DFT results

## K2MnIn2O6 (C2/m)
r2SCAN+U results
electron mass parallel to the b-axis: 3.8 mₑ
electron effective mass at 19° from the normal to the bc plane: 6.7 mₑ
effective mass of electrons at an angle of 19° to the crystallographic c axis: 18 mₑ

## Sr2InReN4 (P-1)
r²SCAN results
electron effective mass at 2° from the normal to the bc plane: 0.76 mₑ
electron effective mass m_e* (7° off the b-axis): 1.9 mₑ
m_e* at 9° from the ab-plane normal: 10 mₑ

## Y3Ag3SnS8 (R-3m)
r²SCAN results
electron effective mass in the ab plane: 0.32 mₑ
m_e* along c: 2.5 mₑ

## BaB2C2 (I4/mcm)
r²SCAN results
electron effective mass in the ab plane: 0.58 mₑ
m_e* along c: 1.4 mₑ

## C17H10F4N2 (P-1)
r2SCAN+rVV10 results
electron effective mass along a direction 20° from [011]: 6.5 mₑ
electron effective mass along a direction 4° from [1−11]: 8.0 mₑ
electron effective mass along a direction 25° from [10−1]: 30 mₑ

## Na3PbF7 (Cm)
r²SCAN results
electron mass parallel to the b-axis: 0.88 mₑ
effective electron mass along c*: 0.93 mₑ
m_e*[100]: 0.98 mₑ

## Rb3Fe(PO4)2 (C2/m)
r2SCAN+U results
m_e*[100]: 3.9 mₑ
electron mass parallel to the b-axis: 11 mₑ

## RbCrCl3 (C2/c)
r2SCAN+U+rVV10 results
electron mass parallel to the b-axis: 3.5 mₑ
m_e*[100]: 5.3 mₑ